Computed values

an adlayer of Cp on Hf/N-terminated HfN(100) (1.03 nm² cell) was studied in optB88-vdW//rev-vdW-DF2 (remark: not checked against measurements; the program warned about an electronic state), where its mean formation energy per adsorbate (2.9 per nm², against CH4(g) and H2(g)) equals 4.10 eV and its mean formation energy per adsorbate (3.9 per nm², against CH4(g) and H2(g)) equals 4.26 eV.
the gas-phase ion-pair formation e⁻ + ZrCl3(OSiMe3) → ZrCl2(OSiMe3)⁺ (rearranged) + Cl⁻ + e⁻ was studied in B2GP-PLYP-D3(BJ)//ωB97X-D3(BJ) (remark: not checked against measurements), where its thermochemical threshold energy at 0 K equals 8.17 eV.
Within ωB97M(2) with measured sublimation enthalpies, the reaction RhCp(CO)2(g) + 5 (CH3)2NNH2(g) → Rh(s) + 5 CH3NCH2(g) + 5 HCN(g) + 2 CO(g) + 15/2 H2(g) (remark: the same calculation in ωB97M-V missed its lab check) is found to have a reaction enthalpy at 298 K of 6.85 eV.
Within rev-vdW-DF2, O3(ads) on Ir(111) (remark: some starts fell apart, so it may be short-lived) is found to have a shortest bond from adsorbate O to surface Ir of 1.96 Å and a longest O-O bond length within the adsorbate of 1.44 Å.
An In atom (bonded to 5 O; to 4 O without the defect; 3.53 Å from the defect) at interstitial H (charge -1; as H on metal; nearest metals In at 1.8 Å, In at 1.8 Å, In at 3.2 Å, In at 3.3 Å and In at 3.5 Å) in amorphous InGaZnO_x (In/Ga/Zn molar ratio 10/1/1) was studied in HSE06 on r2SCAN geometries (remark: such values missed their lab check, which had only other elements; a learned potential made the glass; usually not the lowest form at this charge; includes a lasting rearrangement of the glass), where its quadrupole coupling C_Q of ¹¹⁵In equals 134 MHz.
Within r2SCAN molecular dynamics, one impact of a neutral 4 eV Xe atom on pristine Pt(111) (incident at 45° from the normal, on a line that passes 0.92 Å from Pt at the top and 1.05 Å from Pt at the top, slab at 0 K) (remark: one trajectory, not a mean) is found to have a kinetic energy of the atoms that stay (at the run's end, after 436 fs) of 0.67 eV, a gain in potential energy (at the run's end, after 436 fs) of 0.79 eV and an energy carried off by the damping that stands for the surrounding solid (at the run's end, after 436 fs) of 0.36 eV.
Within a collision-limit estimate on r2SCAN-D4//PBE0-D3(BJ), the gas-phase reaction WCl5(NMe2) → WCl5 + NMe2 (remark: not checked against measurements; spin-orbit coupling is treated only roughly) is found to have a log10 of an upper bound on the high-pressure rate constant in s⁻¹ (200 °C) of -3.9, a log10 of an upper bound on the high-pressure rate constant in s⁻¹ (300 °C) of 0.1 and a log10 of an upper bound on the high-pressure rate constant in s⁻¹ (400 °C) of 2.9.
Within ωB97M-V//ωB97X-D3(BJ), the gas-phase dissociation Hf(NH2)3(NMe2)⁺ → Hf(NH2)2(NMe2) + NH2⁺ (remark: not checked against measurements) is found to have a dissociation energy at 0 K of 8.52 eV.
Within optB88-vdW//r2SCAN+rVV10, the reaction O-H* + Ru(EtCp)2 → O-Ru(EtCp)* + EtCpH (Ru(EtCp)2 = bis(ethylcyclopentadienyl)ruthenium) at a full inhibitor layer of 1,2,4-triazole (bound by triazole + OH* → C2H2N3* + H2O; 3.4 per nm²), less one molecule per cell, on amorphous SiO2 with 4.1 OH per nm² (1.45 nm² cell) (remark: not checked against measurements; one patch of a glass that a learned potential made; the slab has a lower form) is found to have a transition-state energy (relative to the separated reactants) of 0.84 eV, an activation barrier (from the adsorbed state) of 2.02 eV, a reaction energy (from the separated reactants to the adsorbed products) of -0.06 eV and a reaction energy (from the separated reactants to the separated products) of 1.42 eV.
Within r2SCAN, P incorporated on the Hf sublattice (PHf) in monoclinic hafnium oxide (charge -1, C1 symmetry, atom: the defect's P, with 3 O as neighbours) is found to have an on-site force constant (stiffest axis, with all other atoms held) of 30.6 eV/Å², an on-site force constant (middle axis, with all other atoms held) of 27.6 eV/Å² and an on-site force constant (softest axis, with all other atoms held) of 22.0 eV/Å².
Within PBEsol at r2SCAN's lattice, a B-vacancy complex (BSi–VSi) in silicon (charge 0, Cs symmetry, local vibrational mode: the 2nd highest of 2) is found to have a harmonic wavenumber (64-site cell, one k-point) of 682 cm-1.
Al on Ga's site next to a vacancy of O in InGaZnO4 [P2/m] (with its cations ordered, on the O site with 1 Ga + 3 In neighbours at a mean 2.15 Å, net spin 0 μB at charge +2 and 1 μB at charge +1) was studied in HSE06 (remark: one charge is never the lowest (negative U); the pair isn't bound at some charges; such values missed their lab check), where its relaxation energy (charge +2, from the geometry of charge +1) equals 0.95 eV, its Huang Rhys factor (charge +2, from the geometry of charge +1) equals 35, its effective phonon energy (charge +2, along the +2/+1 configuration coordinate) equals 22 meV, its effective phonon energy (charge +1, along the +2/+1 configuration coordinate) equals 19 meV and its emission width at 0 K (hole capture at charge +1) equals 0.45 eV.
aqueous-phase Ge–H bond breaking by the OH⁻ ion in GeH(GeH3)2-H (a molecular model of germanium) (6 further explicit waters, etchant at 1 mol/L, direct path with no adduct) was studied in LC-ωPBE-D3(BJ)/SMD//B3LYP-D4 (remark: this method missed its lab check; no saddle was found, so a constrained structure stands in for it), where its Gibbs energy of the first transition state relative to the separated reactants (Ge-O forms and Ge-H breaks, 25 °C) equals 121.3 kJ/mol.
Within ωB97M-V//ωB97X-D3(BJ), the addition reaction MoO2Br2 + NH3 → MoO(NH2)(OH)Br2 in the gas phase (remark: not checked against measurements) is found to have an activation enthalpy at 298 K (from separated reactants, singlet path) of 98.8 kJ/mol.
Within HSE06 (relaxed in HSE06), F_O in a-Ga2O3 (at an O site originally bonded to Ga at 1.83 Å, Ga at 1.91 Å, Ga at 1.92 Å) (remark: a learned potential made the glass; not checked against measurements; one site in one model) is found to have a reaction energy of filling the O vacancy (negative if favourable) (from ½F2, charge 0 when empty and +1 when filled, Fermi level at the conduction band minimum) of -3.36 eV and a reaction energy of filling the O vacancy (negative if favourable) (from ½F2, charge +2 when empty and +1 when filled, Fermi level at the conduction band minimum) of -4.77 eV.
the polar Pca2₁ phase of Hf0.5Zr0.5O2 with 6.25 cat.% Lu and 6.25 cat.% Ta (stress-free, one quasi-random Hf14Zr14Lu2Ta2O64 cell, lowest unconstrained path found for polarization reversal in 32 formula units) was studied in r2SCAN (remark: not checked against measurements; its saddle is one of uniform reversal), where its switching barrier equals 51.7 meV per formula unit.
Within DD-PBE0 on HSE06 geometries, antisite Ga on the N sublattice (GaN) in gallium nitride (charge -1, spin 1/2, about Cs symmetry, nucleus: Ga with 3 N at 1.94 to 1.99 Å and 1 Ga at 2.22 Å, 2.22 Å from the atom with the most spin, mean of 2 alike) (remark: the isotropic part lacks core polarization) is found to have an isotropic ⁶⁹Ga hyperfine coupling a of 211 MHz and an axial ⁶⁹Ga hyperfine coupling b (A∥ = a + 2b) of 23.0 MHz.
[Zn(H2O)6]²⁺(aq) + CH5N(aq) ⇌ [Zn(CH5N)(H2O)5]²⁺(aq) + H2O (ligand, in any protonation state: methylamine) was studied in r2SCAN-D4/SMD//B3LYP-D4 with no outer waters (remark: the same calculation in ωB97M-V/SMD missed its lab check; the method's mean absolute error on like measurements is 8.8 log units), where its log10 of the binding constant at 25 °C equals 3.5.
A surface O atom (bonded to 2 Al; 4.2 Å below the adsorbate-free surface's top heavy atom) beside intact adsorbed ZrCl4 on amorphous Al2O3 with 7.2 F per nm² (coverage 0.90 per nm²) was studied in r2SCAN ΔSCF on r2SCAN+rVV10 geometries (remark: its lab check passed, but had no case like this; one small patch, and a learned potential made the glass; the surface is metastable, as it has a lower form; a bond of the surface opens), where its core-level O 1s binding energy (from the vacuum level of the adsorbate-free surface, calibrated to one measured line) equals 537.26 eV, its core-level O 1s binding-energy shift (relative to the substrate's own line) equals -0.46 eV, its initial-state part of the O 1s shift (relative to the substrate's own line) equals -0.28 eV and its final-state (screening) part of the O 1s shift (relative to the substrate's own line) equals -0.18 eV.
Within scalar-relativistic CCSD(T), an isolated neutral Ti–Mn atom pair (lowest electronic state found, relative to the separate atoms) (remark: not checked against measurements) is found to have an interaction energy (1.2 Å apart) of 15.08 eV.
The reaction [C4H9S]* + Ta(NMe2)5 → NMe2* + [C4H9S]Ta(NMe2)4 (Ta(NMe2)5 = pentakis(dimethylamido)tantalum) at a full inhibitor layer of butanethiol (bound by BuSH → C4H9S* + ½ H2; 5.7 per nm²) on bare Ru(0001) (1.57 nm² cell, gas at 10 Pa) was studied in transition-state theory on optB88-vdW//r2SCAN+rVV10 (remark: not checked against measurements; a surface atom is drawn up, over an unknown barrier; an inhibitor lifts off the surface, over an unknown barrier; from a constrained structure, not a true saddle; the final products' energy is unknown; with estimated vibrations), where its log10 of the net rate per site in s⁻¹, ignoring competing reactions (150 °C) equals -90.9, its log10 of the net rate per site in s⁻¹, ignoring competing reactions (250 °C) equals -74.8 and its log10 of the net rate per site in s⁻¹, ignoring competing reactions (350 °C) equals -63.7.
V_O defect in the interface region of a-Al2O3 on a-InGaZnO4 (2.5 Å into the amorphous InGaZnO4 from interface 2) was studied in HISS (remark: one site in one model; the glass itself may hold the carrier; a nearby site is lower; a lower state of another sort isn't counted; a lower structure may be missing; the same calculation in HSE06 missed its lab check), where its transition level above valence band of amorphous InGaZnO4 (+2/0) equals 2.80 eV.
Within RPBE, a Si dangling bond (backed by three Si, a centre of the Pb family) near the interface of interface model 2 of SiO2 on Si(001) (1.2 Å into the Si from interface 2, total charge 0, reaction: Si-H + H′2 → Si-H′ + HH′) (remark: one path at one site in one model; the same calculation in HSE06 missed its lab check) is found to have an energy of the transition state relative to the neutral passivated site alone and H2 in the gas of 3.00 eV and an energy of the final state relative to the neutral passivated site alone and H2 in the gas of 0.63 eV.
Cu at an interstitial site (Cu_i) in alpha-germanium selenide (with the pure elements as reservoirs) was studied in HSE06 (remark: a lower state may be missing; not checked against measurements), where its formation energy with Fermi level in mid gap equals 0.64 eV, its most stable charge with Fermi level in mid gap equals 1 e, its formation energy with Fermi level at valence band top (charge +1) equals -0.04 eV and its formation energy with Fermi level at valence band top (charge -1) equals 2.04 eV.